Simulation summary

According to DFT-PBEsol, Hf3TiAl2C2 (hafnium titanium aluminum carbide) in P-3m1 has a density of states N(E) averaged over approximately EF ± 0.4 eV of 0.347 states/eV per atom.
At the WC level, PdPt2Co3O6 (palladium platinum cobalt oxide) in C2/m (external pressure of 4 GPa) shows a density of states N(E) averaged over approximately EF ± 0.4 eV of 0.274 states/eV per atom.
At the DFT-r2SCAN level, Ge3Ga2Te6 in R3m shows a density of states N(E) averaged over approximately EF ± 0.4 eV of 0.277 states/eV per atom.
At the DFT-PBEsol level, Sn6C5Ge in P3m1 shows a density of states N(E) averaged over approximately EF ± 0.4 eV of 0.165 states/eV per atom.
At the rSCAN level, V2TaNbO8 (vanadium tantalum niobium oxide) in Immm shows a density of states N(E) averaged over approximately EF ± 0.4 eV of 0.396 states/eV per atom, a spin polarization P close to the Fermi level of 91.89 % and a largest local spin magnetic moment μ_spin of 1.778 μ_B.
According to DFT-PBEsol, Mo4CP2 in P-62m has a density of states N(E) averaged over approximately EF ± 0.4 eV of 0.591 states/eV per atom.
According to DFT (LDA), ZrTi5N6 (zirconium titanium nitride) in C2/m has a density of states N(E) averaged over approximately EF ± 0.4 eV of 0.411 states/eV per atom.
At the optB86b-vdW level, pyrite-type RhSe2 shows a density of states N(E) averaged over approximately EF ± 0.4 eV of 0.662 states/eV per atom.
At the PBE+D3(BJ) level, NbTe2 in Pa-3 shows a density of states N(E) averaged over approximately EF ± 0.4 eV of 1.313 states/eV per atom and a ΔE vs. 1T structure of 378.8 meV atom⁻¹.
At the LDA (VWN) level, MgMn2Se4 (magnesium manganese selenide) in Fd-3m (remark: doubtful) shows a density of states N(E) averaged over approximately EF ± 0.4 eV of 0.832 states/eV per atom and a spin polarization P close to the Fermi level of -60.34 %.
According to PBE+D3(BJ), SbVS4 in P6_3/mmc (antiferromagnetic order between adjacent (0001) planes) has a density of states N(E) averaged over approximately EF ± 0.4 eV of 0.577 states/eV per atom, a largest local spin magnetic moment μ_spin of 1.011 μ_B and an energy difference E − EFM (reference initialized as FM) of 2.01 meV per V atom.
According to optB88-vdW, tetragonal Ta5Si3 has a density of states N(E) averaged over approximately EF ± 0.4 eV of 0.373 states/eV per atom.
At the DFT-PBE level, ZrW5N6 (zirconium tungsten nitride) in P-31m shows a density of states N(E) averaged over approximately EF ± 0.4 eV of 0.434 states/eV per atom.
At the DFT-PBEsol level, Ti3CN2 in C2/c shows a density of states N(E) averaged over approximately EF ± 0.4 eV of 0.335 states/eV per atom.
According to DFT (LDA), ZrVPt2Si2 (zirconium vanadium platinum silicide) in Pmn2_1 (ferromagnetic configuration) has a density of states N(E) averaged over approximately EF ± 0.4 eV of 0.578 states/eV per atom, a spin polarization P close to the Fermi level of 21.96 % and a largest local spin magnetic moment μ_spin of 0.898 μ_B.
According to PW91, Pt3Sn7 in Im-3m has a density of states N(E) averaged over approximately EF ± 0.4 eV of 0.425 states/eV per atom.